| Crystal | Symmetry | Method | Formation energy [eV/atom] |
|---|---|---|---|
| Sr2CN2F2 | P-3m1 | rSCAN | -2.4 |